Calculated properties

Calculations on the GaP(111)B/SnSe2(0001) heterojunction with r2SCAN+rVV10 with HSE06 band edges yield a barrier height for holes going from GaP to SnSe2 of 0.867 eV and a barrier height for electrons going from SnSe2 to GaP of 1.81 eV.
Calculations on ZrSi2(021) with a Pd(100) overlayer with r2SCAN+rVV10 yield an ideal work of separation (W_sep) of 4.26 J/m2, a shortest interatomic distance across the interface of 2.21 angstrom and a junction contact potential of 0.307 eV.
Calculations on Ta5Ge3(110) with a Zn(0001) overlayer with r2SCAN+rVV10 yield an ideal work of separation (W_sep) of 3.10 J/m2, a shortest interatomic distance across the interface of 2.54 angstrom and a junction contact potential of 0.0946 eV.
With r2SCAN+rVV10, we obtain for AlAs(110) with a HoRh(110) overlayer a shortest interatomic distance across the interface of 2.46 angstrom and an interface dipole Δ of -0.620 eV.
With r2SCAN+rVV10 with HSE06 band edges, we obtain for the MgI2(0001)/RbLaO2(0001) heterojunction a barrier height for holes going from MgI2 to RbLaO2 of -3.30 eV and a barrier height for electrons going from RbLaO2 to MgI2 of -3.91 eV.
With r2SCAN, we obtain for the Tl–In2AsP(001) interface an interfacial energy of 0.654 J/m2.
Calculations on the YbPd(110)/P2O5(100) interface with r2SCAN+rVV10 with HSE06 band edges (remark: this method failed a lab check: a barrier's change between two metals on one substrate) yield a ΦBn of 0.402 eV and a ΦBp of 7.20 eV.
With r2SCAN+rVV10, we obtain for ZrAl3(001) with an YCu5(10-10) overlayer an ideal work of separation (W_sep) of 3.17 J/m2, a shortest interatomic distance across the interface of 2.26 angstrom and a junction contact potential of 0.122 eV.
Calculations on the Ta3AlC2(0001)/CaCN2(11-20) interface, fit 2 with r2SCAN+rVV10 with HSE06 band edges (remark: this method failed a lab check: a barrier's change between two metals on one substrate) yield a ΦBn of 1.96 eV and a ΦBp of 2.89 eV.
Calculations on tetragonal Ba2O6TaY with r2SCAN yield a formation energy from the elements of -3.48 eV per atom.
Calculations on CrN(100) with a Cu2CdSnTe4(103) overlayer with r2SCAN+rVV10 yield an ideal work of separation (W_sep) of 0.741 J/m2, a shortest interatomic distance across the interface of 2.69 angstrom and an interface dipole Δ of 0.830 eV.
Calculations on the Al(110)/NaHoS2(10-14) interface, fit 2 with r2SCAN+rVV10 with HSE06 band edges (remark: this method failed a lab check: a barrier's change between two metals on one substrate; 4f levels left out) yield a ΦBn of 0.590 eV and a ΦBp of 2.52 eV.
Calculations on AlAs/AlGaAs (62.5% Al) (substrate: GaAs(001)) with HSE06 with spin–orbit coupling yield a barrier height for electrons going from AlAs to Al0.625Ga0.375As of 0.208 eV, a barrier height for holes going from AlAs to Al0.625Ga0.375As of -0.225 eV, a calculated band gap of AlAs of 1.97 eV and a calculated band gap of Al0.625Ga0.375As of 1.95 eV.
Calculations on the ZnTe(110)/cubic CuI(110) heterojunction with r2SCAN+rVV10 with HSE06 band edges yield a barrier height for holes going from ZnTe to CuI of 0.103 eV and a barrier height for electrons going from CuI to ZnTe of -0.419 eV.
With r2SCAN+rVV10 with HSE06 band edges, we obtain for the ZnSe(110)/CuAlSe2(110) heterojunction a barrier height for holes going from ZnSe to CuAlSe2 of -0.479 eV and a barrier height for electrons going from CuAlSe2 to ZnSe of -0.447 eV.
Calculations on the Mg(10-11)/TiO2(100) (P4_2/mnm) interface with r2SCAN+rVV10 with HSE06 band edges (remark: this method failed a lab check: a barrier's change between two metals on one substrate) yield a ΦBn of 0.468 eV and a ΦBp of 2.91 eV.
With r2SCAN+rVV10 with HSE06 band edges, we obtain for the BaSiF6(11-20)/BaGeF6(11-20) heterojunction a barrier height for holes going from BaSiF6 to BaGeF6 of 0.0454 eV and a barrier height for electrons going from BaGeF6 to BaSiF6 of 1.81 eV.
With r2SCAN+rVV10, we obtain for R32 Ni3S2(10-11) on Ia-3 Mg3P2(110), fit 2 a shortest interatomic distance across the interface of 2.19 angstrom and an interface dipole Δ of 0.594 eV.
Calculations on the ZnSnO3(11-20)/CuInS2(110) heterojunction with r2SCAN+rVV10 with HSE06 band edges yield a barrier height for holes going from ZnSnO3 to CuInS2 of -1.75 eV and a barrier height for electrons going from CuInS2 to ZnSnO3 of 0.210 eV.
Calculations on LiB3O5(100) with a Ta2N(10-10) overlayer with r2SCAN+rVV10 yield a shortest interatomic distance across the interface of 1.54 angstrom and an interface dipole Δ of 0.919 eV.
Calculations on tetragonal ZrO2(100) with a bcc W(110) overlayer with r2SCAN+rVV10 yield a shortest interatomic distance across the interface of 2.18 angstrom and an interface dipole Δ of 2.28 eV.
With r2SCAN+rVV10 with HSE06 band edges, we obtain for P-3m1 Pr2O3(0001) on Fd-3m Si(111), fit 2 (remark: 4f levels left out) a barrier height for holes going from Pr2O3 to Si of -2.14 eV and a barrier height for electrons going from Si to Pr2O3 of 1.94 eV. Experiment gives the interface of Si with Pr2O3 a valence band offset of 1.1 eV (in size, film, epitaxial on Si(001), approximate value) and a conduction band offset of 1.1 eV (Pr2O3's edge is the higher).
With r2SCAN with HSE06 band edges, we obtain for the Sr3Ru/ZrO2 interface (remark: a learned potential made the glass; doubtful) a ΦBp of 4.35 eV.
Calculations on TiO2(100) (P4_2/mnm) with a CaTiO3(100) overlayer with r2SCAN+rVV10 yield an ideal work of separation (W_sep) of 1.52 J/m2, a shortest interatomic distance across the interface of 1.84 angstrom and an interface dipole Δ of -1.68 eV.
Calculations on hexagonal GaN(10-10) with a hexagonal MoTe2(0001) overlayer with r2SCAN+rVV10 yield an ideal work of separation (W_sep) of 0.478 J/m2, a shortest interatomic distance across the interface of 3.33 angstrom and an interface dipole Δ of -0.319 eV.
With r2SCAN+rVV10, we obtain for Ni3Si(111) with an Y2C(0001) overlayer an ideal work of separation (W_sep) of 3.42 J/m2, a shortest interatomic distance across the interface of 2.68 angstrom and a junction contact potential of -1.26 eV.
With r2SCAN+rVV10, we obtain for WO3(001) with a Cu3Au(100) overlayer a shortest interatomic distance across the interface of 2.05 angstrom and an interface dipole Δ of -1.55 eV.
Calculations on ThOS(001) with an YB6(110) overlayer with r2SCAN+rVV10 (remark: this method failed a lab check: work of separation) yield an ideal work of separation (W_sep) of 0.939 J/m2.
With r2SCAN+rVV10 with HSE06 band edges, we obtain for the BiO2(001)/monoclinic BiVO4(110) heterojunction, fit 2 a barrier height for holes going from BiO2 to BiVO4 of -0.481 eV and a barrier height for electrons going from BiVO4 to BiO2 of -1.31 eV.
Calculations on P-3m1 Ag2F(01-11) on P63mc ZnS(10-10) with r2SCAN+rVV10 yield a shortest interatomic distance across the interface of 1.96 angstrom and an interface dipole Δ of -0.678 eV.
With HSE06 with r2SCAN's spin-orbit shift, we obtain for monolayer MoTe2 stacked on monolayer Bi2Te3 (remark: unreliable, as it has next to no gap) a calculated band gap of MoTe2 of 1.37 eV.
With r2SCAN with hybrid band edges, we obtain for the 4H-SiC/Ge0.7Zr0.3O2 interface (remark: a learned potential made the glass) a valence band discontinuity (barrier for holes) of 2.69 eV.